DFT results

An O atom (bonded to 1 Ga and 2 Zn at 1.84 to 1.98 Å) in amorphous InGaZnO4 of low density (5.24 g/cm³) (defect-free, quenched sample 5) was studied in LAK on r²SCAN geometries (remark: such values missed their lab check; a learned potential made the glass), where its ¹⁷O quadrupolar coupling constant C_Q equals 3.24 MHz. The reaction C5H15N2Si* + H* → CH4 + C4H12N2Si* at a full inhibitor layer of tris(dimethylamino)(methyl)silane (bound by SiMe(NMe2)3 + H* → SiC5H15N2* + C2H7N; 1.4 per nm²) on amorphous SiO2 surface with an OH density of 4.1 nm⁻² (1.45 nm² surface unit cell) was studied in transition-state theory on HSE06-D3(BJ)//r²SCAN+rVV10 (remark: r2SCAN+rVV10 missed its lab check on layers' densities and losses; one patch of a glass that a learned potential made; the saddle may be that of another motion; the slab has a lower form), where its base-10 logarithm of the per-site net rate in s⁻¹ at 150 °C, assuming no competing reactions equals -20.6, its base-10 logarithm of the per-site net rate in s⁻¹ at 250 °C, assuming no competing reactions equals -14.0, its base-10 logarithm of the per-site net rate in s⁻¹ at 350 °C, assuming no competing reactions equals -9.5 and its base-10 logarithm of the per-site net rate in s⁻¹ at 450 °C, assuming no competing reactions equals -6.2.